First-principles data

GGA-PBEsol predicts that a Fe dopant on a Cu site (6-fold site) in Co₃Cu₃S₈ (space group R-3m, No. 166) (1-in-6 replacement) has a lattice constant a of 6.619 Å, a lattice constant c of 16.30 Å, a mean distance from the doped site to its 6 nearest neighbours of 2.232 Å and a change in volume per atom of -1.039 %.

HSE predicts that an Y dopant on a Sc site in thortveitite-type scandium pyrogermanate (1-in-6 replacement) has a lattice constant a of 6.625 Å, a lattice constant b of 8.727 Å, a lattice constant c of 4.899 Å, a mean distance from the doped site to its 6 nearest neighbours of 2.315 Å and a change in volume per atom of 1.062 %.

r²SCAN predicts that Co3Si7 (space group Im-3m) has a lattice constant a of 7.909 Å.

HSE predicts that Rh substituting for Co in a sheet of AuCoF6 (1 in 4) has a lattice constant a of 4.812 Å, a lattice constant b of 5.447 Å, a height between the outermost atoms of 2.987 Å, a mean distance from the doped site to its 2 nearest neighbours of 1.919 Å and a change in area per atom of -2.122 %.

r²SCAN predicts that Sn substituting for In (site 2 of 2) in Mg12PtIn3 (space group P4/mmm) (1 in 6) has a lattice constant a of 4.392 Å, a lattice constant c of 17.39 Å, a mean distance from the doped site to its 12 nearest neighbours of 3.145 Å and a change in volume per atom of 0.066 %.

r²SCAN predicts that MgCd₅S₆ (space group R3, No. 146) has a lattice constant a of 7.167 Å and a lattice constant c of 20.16 Å.

r²SCAN predicts that a Se dopant on a N site in Zr₆NO (space group R-3, No. 148) (1-in-4 replacement) has a lattice constant a of 5.700 Å, a lattice constant c of 15.99 Å, a mean distance from the doped site to its 6 nearest neighbours of 2.552 Å and a change in volume per atom of 3.429 %.

r²SCAN predicts that Hg3SeTe2 (space group Imm2) has a lattice constant a of 4.565 Å, a lattice constant b of 13.69 Å, a lattice constant c of 6.421 Å, a density of 7.747 g/cm³, a mean distance to the nearest neighbour of 2.737 Å and a shortest distance between two atoms of 2.679 Å.

r²SCAN predicts that Bi substituting for Ge in SrCuPtGe2 (space group I-4m2) (1 in 10) has a lattice constant a of 4.385 Å, a lattice constant c of 10.38 Å, a mean distance from the doped site to its 5 nearest neighbours of 2.887 Å and a change in volume per atom of 3.455 %.

HSE predicts that a Sn dopant on a Mg site in wurtzite magnesium telluride (1-in-24 replacement) has a lattice constant a of 4.608 Å, a lattice constant c of 7.437 Å, a mean distance from the doped site to its 4 nearest neighbours of 3.068 Å and a change in volume per atom of 1.250 %.

GGA-PBEsol gives Hf2CuSi4 (space group Cmcm) a lattice constant a of 3.650 Å, a lattice constant b of 32.11 Å, a lattice constant c of 3.642 Å, a density of 8.292 g/cm³, a mean distance to the nearest neighbour of 2.531 Å and a shortest distance between two atoms of 2.381 Å.

r²SCAN gives Mg substituting for Sn in Pt2Zn3Sn2 (space group P63/mmc) (1 in 12) a lattice constant a of 4.330 Å, a lattice constant c of 15.58 Å, a mean distance from the doped site to its 7 nearest neighbours of 2.809 Å and a change in volume per atom of -0.415 %.

r²SCAN predicts that Ni substituting for Co in Y2CoPtC (space group P4/mmm) (1 in 6) has a lattice constant a of 4.956 Å, a lattice constant c of 3.569 Å, a mean distance from the doped site to its 2 nearest neighbours of 1.803 Å and a change in volume per atom of 0.171 %.

GGA-PBEsol gives Sb substituting for S in UPS (space group P4/nmm) (25% Sb) a lattice constant a of 3.849 Å, a lattice constant c of 7.707 Å, a mean distance from the doped site to its 5 nearest neighbours of 2.935 Å and a change in volume per atom of 6.602 %.

r²SCAN predicts that a Li dopant on a Pd site (next to 4 Ag and 8 Pd) in HfPd₆Ag (space group P4/mmm, No. 123) (1-in-24 replacement) has a lattice constant a of 3.972 Å, a lattice constant c of 7.943 Å, a mean distance from the doped site to its 12 nearest neighbours of 2.820 Å and a change in volume per atom of -0.107 %.

r²SCAN gives a Mg dopant on an Ag site in AgInGa₅ (space group P4/mmm, No. 123) (1-in-8 replacement) a lattice constant a of 4.071 Å, a lattice constant c of 8.319 Å, a mean distance from the doped site to its 12 nearest neighbours of 2.904 Å and a change in volume per atom of 0.188 %.